Simulation summary

* amorphous SiO2 with 4.1 OH per nm², reaction O-[C4H12NSi]* + Ru(EtCp)(dmpd) → O-Ru(EtCp)* + [C4H12NSi]dmpd (Ru(EtCp)(dmpd) = (2,4-dimethylpentadienyl)(ethylcyclopentadienyl)ruthenium) at a full inhibitor layer of bis(dimethylamino)dimethylsilane (bound by SiMe2(NMe2)2 + H* → SiC4H12N* + C2H7N; 2.1 per nm²), less one molecule per cell,, 1.45 nm² cell: r²SCAN+rVV10 (remark: not checked against measurements; from a constrained structure, not a true saddle; one patch of a glass that a learned potential made; the reference layer relaxed to a lower form; the slab has a lower form) ΔETS (vs. separated reactants) 2.86 eV, energy barrier with respect to the adsorbed state 3.73 eV
* clean (111) surface of copper, reaction [C5H7O2]* + Hf(OiPr)4 → OiPr* + [C5H7O2]Hf(OiPr)3* (Hf(OiPr)4 = tetraisopropoxohafnium) at a full inhibitor layer of acetylacetone (enol) (bound by Hacac → C5H7O2* + ½ H2; 2.7 per nm²), A = 1.48 nm² per cell: optB88-vdW//r²SCAN+rVV10 (remark: not checked against measurements; an unconfirmed saddle) ΔETS (vs. separated reactants) -0.51 eV, energy barrier with respect to the adsorbed state 0.74 eV
* bare W(110), reaction [C6H4N3]H* + HfCl4 → [C6H4N3]HfCl3* + HCl at a full inhibitor layer of benzotriazole (bound by benzotriazole → C6H5N3*; 2.0 per nm²), 1.48 nm² cell: rev-vdW-DF2//r²SCAN+rVV10 (remark: not checked against measurements; an unconfirmed saddle) ΔETS (vs. separated reactants) 0.26 eV, energy barrier with respect to the adsorbed state 1.42 eV
* non-crystalline Si3N4 with 4.3 surface NH2 and 4.3 surface NH per square nanometer, reaction N-H* + HfCp2Cl2 → N-Hf(C5H5)2Cl* + HCl (HfCp2Cl2 = dichlorobis(cyclopentadienyl)hafnium) at a full inhibitor layer of acetylacetone (enol) (bound by Hacac + NH2* → C5H7O2* + NH3; 3.4 per nm²), less one molecule per cell,, A = 1.16 nm² per cell: ωB97M-V//r²SCAN+rVV10 (remark: not checked against measurements; from a constrained structure, not a true saddle; its edge-sharing tetrahedra may be unusually reactive; one patch of a glass that a learned potential made; the products lie above the transition state; the slab has a lower form) ΔETS (vs. separated reactants) 1.56 eV, ΔETS, inhibited minus uninhibited surface, each at its best site 1.60 eV